CdAg2SiTe4 [I-42m, #121]
functional: hybrid DFT (HSE06)
calculated band gap: 1.10 eV

AuAgRb2Te2 [P-6m2, #187]
functional: DFT (r2SCAN)
lowest optical phonon at the zone centre (negative if imaginary): 32.50 cm⁻¹

Al2CuCo [Imm2, #44]
functional: hybrid DFT (HSE06)
transverse speed of sound in a polycrystal: 3.083 km/s
elastic Debye temperature: 447.1 K

AlInPSb [R3m, #160], +2.4% uniaxial strain along [1-100]
functional: hybrid DFT (HSE06)
volume: 27.7 Å³ per atom

InSe [C2/m], -0.75% biaxial strain in the (100) plane
functional: DSH
calculated smallest direct gap: 2.252 eV
experiment: unstrained InSe (layered): smallest direct gap 1.42 eV (optical)

GaCoRuTi [F-43m, #216], at 2 GPa
functional: HISS
remark: doubtful
calculated band gap: 0.76 eV

Ca3GaO [Pm-3m], +0.8% biaxial strain in the (001) plane
functional: MACE-MPA-0 (machine-learned potential)
energy relative to the unstrained cell: 0.635 meV/atom
mean in-plane stress, positive in tension: 0.568 GPa

WV2B6 [R-3m, #166]
functional: PET-OMat-S (machine-learned potential)
remark: without LO-TO splitting
highest zone-center phonon: 911 cm⁻¹

AlZn2KS4 [I-42m, #121]
functional: DFT (r2SCAN)
electron effective mass: 0.23 electron masses

MgCd2HgSeTe3 [Cm]
functional: DFT (r2SCAN)
remark: without LO-TO splitting
highest zone-center phonon: 267 cm⁻¹

Cs3RbTe2 [P-4m2], +1.5% biaxial strain in the (001) plane, other dimensions held
functional: hybrid DFT (HSE06)
calculated band gap: 2.47 eV

Ti2CaSrF10 [C2, #5]
functional: DFT (PBEsol)
calculated band gap: 0.15 eV